Compound & Symmetry & System & Theory & Remark & Result \\
\hline
α-beryllium oxide & - & Pd$_\text{i}$ & HSE & - & closest palladium–oxygen distance, charge state +4 1.92 Å; closest palladium–oxygen distance, charge state +3 1.94 Å; closest palladium–oxygen distance, charge state +2 1.86 Å; closest palladium–oxygen distance, charge state +1 1.94 Å; closest palladium–oxygen distance, charge state 0 1.89 Å; closest palladium–beryllium distance, charge state -2 2.00 Å \\
ordered Mg$_{0.5}$Zn$_{0.5}$O & Pmc2$_1$ & Pd$_\text{Mg}$, ordered phase of the alloy & HSE & - & closest palladium–oxygen distance, charge state +2 1.99 Å; off-center distance of the Pd dopant, charge state +2 0.34 Å; closest palladium–oxygen distance, charge state +1 2.03 Å; off-center distance of the Pd dopant, charge state +1 0.02 Å; closest palladium–oxygen distance, charge state 0 2.13 Å; off-center distance of the Pd dopant, charge state 0 0.15 Å \\
HfZrO4 & P21 & Pd on Zr's site, an ordered alloy & HSE & this charge state isn't settled & closest palladium–oxygen distance, charge state -4 2.06 Å; off-center distance of the Pd dopant, charge state -4 1.19 Å \\
MgAl2O4 spinel & Fd-3m & Pd on Al's site & DD-RSH-CAM & - & closest palladium–oxygen distance, charge state +1 1.96 Å; off-center distance of the Pd dopant, charge state +1 0.00 Å; closest palladium–oxygen distance, charge state 0 2.00 Å; off-center distance of the Pd dopant, charge state 0 0.00 Å; closest palladium–oxygen distance, charge state -1 2.16 Å; off-center distance of the Pd dopant, charge state -1 0.00 Å \\